Computed values

[r2SCAN+U] Mo₂ZnLi₂O₈ [R3]: V/N = 15.1 Å³ per atom
[HSE06] TaO₅N [Immm]: V/N = 18.8 Å³ per atom
[r2SCAN] TlAsTeO6 [P-31c]: V/N = 15.5 Å³ per atom
[r2SCAN] RbCa2Th2Ti4VO16 [P21/c]: V/N = 12.8 Å³ per atom
[r2SCAN] Al₇Mg₁₆Cu₆Tl₃Se₃₂ [P-42m]: V/N = 25.3 Å³ per atom
[r2SCAN+rVV10] In₇Cd₆Ag₄Li₃S₂₀ [I-4]: V/N = 24.0 Å³ per atom
[HSE06] KTaTeO6 [P41]: V/N = 15.0 Å³ per atom
[r2SCAN] ZnAu₂Ti₂ [I4/mmm]: V/N = 16.3 Å³ per atom
[r2SCAN] TiW4C5 [R-3m]: V/N = 10.4 Å³ per atom
[r2SCAN] ordered In₀.₅Ga₀.₅N [Pna2₁]: V/N = 13.3 Å³ per atom
[r2SCAN+U] V₇ZnO₁₇ [C2]: V/N = 14.5 Å³ per atom
[r2SCAN+U] Ni₄CuO₅ [Pnnm]: V/N = 9.2 Å³ per atom
[r2SCAN+rVV10] GaAlSb2 [P-4m2]: V/N = 28.8 Å³ per atom
[r2SCAN+U] Fe₂BiO₅ [Pbam]: V/N = 12.0 Å³ per atom
[r2SCAN] V₇CsO₁₆ [P-4]: V/N = 14.0 Å³ per atom
[HSE06+D3] ordered Mg₀.₂₅Cd₀.₅Zn₀.₂₅GeN₂ [P1]: V/N = 12.0 Å³ per atom